D019 Ir3W (P63/mmc, no. 194), Ni-for-W substitution, 1 of 6 replaced | DFT (r2SCAN) | DOS within ~0.4 eV of EF: 0.549 states/eV per atom | spin polarisation near the Fermi level: -10.36 % | net spin magnetisation per cell: 1.925 Bohr magnetons | maximum spin magnetic moment on a single atom: 1.121 Bohr magnetons
Al3N2P (Cm) | hybrid DFT (HSE06) | theoretical maximum gap around the Fermi energy: 0.936 eV | theoretical energy separation between the highest filled and lowest empty states: 0.936 eV
AlLa2Mg (P4/mmm, no. 123), neutral antisite La on the Al sublattice, 32 atoms per supercell, pure elements as reference | DFT (r2SCAN) | ΔEf: 1.0 eV
Al8As3PSb4 (Pm, no. 6), neutral Sb-site vacancy (site 4 of 4), 32 atoms per supercell, pure elements as reference | DFT-PBEsol | ΔEf: 2.8 eV
CoNi (P-3m1) | DFT-PBEsol | magnetization M: 1.1 μ_B/atom; vs experiment: CoNi (Fm-3m): saturation moment per atom = 1.2 μB (extrapolated to 0 K and infinite field, magnetic induction)
PtTeY2, (11-20) film, slab thickness of about 10 Å, indexed in the ordered cell, Pt atoms nearest the surface replaced with Pd | DFT-PBEsol | average distance from each atom to its closest neighbor: 2.816 angstrom | thickness between the outermost atoms: 8.623 angstrom | nearest-neighbor distance between a substituted site and the rest of the film: 2.787 angstrom
In6Al2N5P3 (Cm) | HISS | DOS within ~0.4 eV of EF: 0.009 states/eV per atom
NbMoSe3Te (Pmn21), sheet, 1 layer | rVV10 | cleaving energy: 0.5 J m-2
HgZnSe2, (100) film, about 11 Å thick ({10-10} on the underlying hexagonal axes), with S for the outermost Se | hybrid DFT (HSE06) | theoretical minimum direct band gap: 1.861 eV
V2W (Fd-3m), Mo substituting for V, 1 in 16 | hybrid DFT (HSE06) | DOS within ~0.4 eV of EF: 0.460 states/eV per atom
C4HfNbTa2 (R3m, no. 160) | DFT (r2SCAN) | DOS within ~0.2 eV of EF: 0.278 states/eV per atom
Ir2NiSc3Sn3 (P31m, no. 157), neutral antisite Sn on the Ir sublattice, 27-atom supercell | LAK | DOS within ~0.4 eV of EF: 0.321 states/eV per atom
AlGa4Mn (I4/mcm, no. 140), neutral O at an interstitial site, 24-atom supercell | DFT (LDA) | DOS within ~0.4 eV of EF: 0.595 states/eV per atom | spin polarisation near the Fermi level: -9.06 % | maximum spin magnetic moment on a single atom: 1.004 Bohr magnetons
CuNiSb2 (P-3m1, no. 164), (11-20)-oriented surface, 6.1 Å thick | DFT (r2SCAN) | average distance from each atom to its closest neighbor: 2.542 angstrom | slab thickness d between the centres of the outermost atoms: 4.161 angstrom | shortest interatomic distance: 2.495 angstrom
SnGe5 (P63mc), Bi substituting for Ge (site 4 of 5), 1 in 40 | DFT-PBEsol (remark: doubtful) | net spin magnetisation per cell: 0.370 Bohr magnetons | maximum spin magnetic moment on a single atom: 0.010 Bohr magnetons
AsB2InP2 (P3m1, no. 156) | TASK | DOS within ~0.4 eV of EF: 0.076 states/eV per atom